DFT results

Within PBE+D3(BJ), an isolated sheet of monoclinic InSe (3 layers) is found to have a hole effective mass (harmonic mean over directions) of 0.823 m₀. Within DFT-PBEsol, AlY2LaO6 in Cmc2_1 (remark: doubtful) is found to have a hole effective mass (harmonic mean over directions) of 2.021 m₀.